Computed values

- Ti2CN (I41/amd), Sn on N's site, an ordered alloy: DFT (r2SCAN) partial charge on tin from Bader analysis -0.53 e, magnetic moment on the Sn atom 0 μB, Ω$_{rel}$ 20.9 Å^3, d$_{min}$(Sn-Ti) 2.42 angstrom, d$_{min}$(Sn-C) 3.05 angstrom, d$_{min}$(Sn-N) 3.07 angstrom